## bare Cu(111), surface Cu atom (bonded to 9 Cu, and to Cl of the adsorbate; level with the adsorbate-free surface's top heavy atom; one of 6 alike) beside intact adsorbed MoOCl4, coverage 1.14 per nm²
PBEsol ΔSCF on r2SCAN+rVV10 geometries results
remark: its lab check passed, but had no case like this; at best metastable, as a reacted form is lower
core-level Cu 2p3/2 binding energy (from the Fermi level, calibrated to one measured line): 932.64 eV
core-level Cu 2p3/2 binding-energy shift (relative to the substrate's own line): -0.17 eV